hybrid DFT (HSE06) predicts that CsRbKH3 (space group P21/m) has a theoretical electronic band gap of 3.81 eV.
hybrid DFT (HSE06) gives Ti3O4 (space group Fmm2) a theoretical electronic band gap of 0.73 eV.
hybrid DFT (HSE06) gives orthorhombic CuPdAsS$_2$ (space group Cmc2$_1$, No. 36) a theoretical electronic band gap of 0.00 eV.
hybrid DFT (HSE06) predicts that rhombohedral CeNpPSe (space group R3m, No. 160) has a theoretical electronic band gap of 0.00 eV.